DFT results

Crystal, Symmetry, System, Theory, Result
Sn2AuNi3, P6/mmm, -, PBEsol, E_f -0.1 eV atom⁻¹
Sc2PSe, P4/mmm, -, HSEsol, DOS within ~0.2 eV of EF 0.292 states/eV per atom; Fermi-surface average of vF 8.018 10⁵ m/s
RhPt, Pmmn, -, r2SCAN, volume per atom 15 Å3/atom
LaYO3, P3m1, 1 + 1 superlattice, r2SCAN, volume per atom 15 Å3/atom
GaInB2N4, I-42m, at a pressure of 4.5 GPa, r2SCAN, volume per atom 9 Å3/atom
Ag2HgBr2I2, P1, +0.75% biaxial strain in the (010) plane, PBEsol, volume per atom 34 Å3/atom
Ga2InP2As, I-4m2, -, HSE06, calculated minimum direct energy gap 1.605 eV
In2CS, I-42d, -, PBEsol, volume per atom 20 Å3/atom